## orthorhombic Ga2AlP3 (Imm2, no. 44), (010)-oriented surface, 17.5 Å film
PBE0@PBE results
calculated bandgap: 2.52 eV

## ScRu2 (P63/mmc), Ti substituting for Sc, 8.33% Ti
GGA-PBEsol results
density of states within about 0.4 eV of the Fermi energy: 1.016 states/eV per atom